Simulation summary

Within optB86b-vdW on r2SCAN geometries, dissolved Ge in tetragonal IrO$_2$ (space group P4$_2$/mnm, no. 136) (element-rich limits at μ$_i$ = μ$_i$(pure element) or where a vacancy formation energy reaches zero, other compounds neglected) (remark: the same calculation in r2SCAN missed its lab check) is found to have an equilibrium activation energy for diffusion by the Ir vacancy mechanism, relative to its most stable site (Ir-rich limit) of 7.63 eV and a Q (V_Ir mechanism, equilibrium, O-rich, from the most stable site) of 4.79 eV.